When Si5Ge7 (space group C2) is calculated with HSE06, the computed minimum direct energy gap is 1.498 eV.